With r2SCAN+DMFT on the frontier bands at 600 K, paramagnetic, we obtain for Ni2AlO4 in Fd-3m, no. 227 (bands: r2scan, kelvin: 600) a paramagnetic DMFT energy gap in a low-energy model of the frontier bands of 0.0 eV.
Calculations on LiV2O4 in Fd-3m, no. 227 (bands: r2scan, kelvin: 600) with r2SCAN+DMFT on the frontier bands at 600 K, paramagnetic yield a paramagnetic DMFT energy gap in a low-energy model of the frontier bands of 0.0 eV and a single-axis long-lived local moment of the paramagnetic phase with the frontier bands treated in DMFT of 1.2 Bohr magnetons.
Calculations on LiTiO2 in C2/m, no. 12 (bands: r2scan, kelvin: 600) with r2SCAN+DMFT on the frontier bands at 600 K, paramagnetic yield a paramagnetic DMFT energy gap in a low-energy model of the frontier bands of 0.0 eV and a single-axis long-lived local moment of the paramagnetic phase with the frontier bands treated in DMFT of 0.2 Bohr magnetons.
Calculations on CsFe3Mo2O11 in P321, no. 150 (bands: r2scan, kelvin: 600) with r2SCAN+DMFT on the frontier bands at 600 K, paramagnetic yield a paramagnetic DMFT energy gap in a low-energy model of the frontier bands of 3.0 eV and a single-axis long-lived local moment of the paramagnetic phase with the frontier bands treated in DMFT of 4.9 Bohr magnetons.
With r2SCAN+DMFT on the frontier bands at 600 K with U = 4.6 eV and J = 0.46 eV, paramagnetic, we obtain for cubic perovskite BaMoO3 in Pm-3m (u: 4.6, j: 0.46, bands: r2scan, kelvin: 600) a paramagnetic DMFT energy gap in a low-energy model of the frontier bands of 0.0 eV and a single-axis long-lived local moment of the paramagnetic phase with the frontier bands treated in DMFT of 1 Bohr magnetons.
With r2SCAN+DMFT on the frontier bands at 600 K, paramagnetic, we obtain for MgTi3O6 in Ia-3, no. 206 (bands: r2scan, kelvin: 600) a paramagnetic DMFT energy gap in a low-energy model of the frontier bands of 0.0 eV and a single-axis long-lived local moment of the paramagnetic phase with the frontier bands treated in DMFT of 0.4 Bohr magnetons.
With r2SCAN+DMFT on the frontier bands at 600 K, paramagnetic, we obtain for Ba4Mo2TcO12 in R-3m (bands: r2scan, kelvin: 600) a paramagnetic DMFT energy gap in a low-energy model of the frontier bands of 2.1 eV and a single-axis long-lived local moment of the paramagnetic phase with the frontier bands treated in DMFT of 3 Bohr magnetons.
Calculations on Ca2TaVO6 in P21/c, no. 14 (bands: r2scan, kelvin: 600) with r2SCAN+DMFT on the frontier bands at 600 K, paramagnetic yield a paramagnetic DMFT energy gap in a low-energy model of the frontier bands of 1.7 eV and a single-axis long-lived local moment of the paramagnetic phase with the frontier bands treated in DMFT of 2 Bohr magnetons.